First-principles data

Compound; Symmetry; Method; Volume [Å³/atom]
La2Au3Ga; Imm2, #44; r²SCAN; 24.9
Mg5TiPd6; Cmmm, #65; r²SCAN; 15.7
Sc4ZrAg; P4/mmm; r²SCAN; 23.0
K2CuSb; Cmcm, #63; r2SCAN+rVV10; 31.6
La2PdCu3; Fmmm, #69; r²SCAN; 21.1
K8Pd3H8; C2/m; r²SCAN; 21.9
LaMg3Ge2; C2/m, #12; r²SCAN; 22.5
Ti4V3; P21/m; r²SCAN; 16.2
Rb2Y2PuS6; C2/m; r2SCAN+rVV10; 29.3
NbAu2Zn3; P4/mmm, #123; r²SCAN; 15.7
MgIr4B4; P4_2/nmc, #137; r²SCAN; 11.5
CaPu2B10O19; C2; r2SCAN+U; 10.1